First-principles data

We ran r2SCAN + harmonic transition-state theory on a host O atom near the a-SiO2/β-Ga2O3(-201) interface (1.4 Å into the amorphous SiO2 from interface 1, total charge +1, reaction: among the atoms of O-H, a step that breaks Ga-O and O-H and forms O-H) (remark: one path at one site in one model; a more direct path may be much lower; only H's modes are counted; no tunnelling; not checked against measurements) and found that its kH/kD for the forward reaction at 125 °C is 3.9 and its kH/kD for the forward reaction at 400 °C is 2.4. When V_O near the a-La2O3/a-HfO2 interface (5.7 Å into the amorphous La2O3 from interface 1, total charge +1, reaction: H in the O vacancy → the vacancy + H on a nearby anion) is calculated with r2SCAN + harmonic transition-state theory (remark: one path at one site in one model; may include a change elsewhere in the stack; a lower spin state wasn't relaxed; only H's modes are counted; no tunnelling; not checked against measurements), the kH/kD for the forward reaction at 125 °C is 1.6, the kH/kD for the forward reaction at 400 °C is 1.5, the reverse H/D kinetic isotope effect at 125 °C is 4.0 and the reverse H/D kinetic isotope effect at 400 °C is 2.3.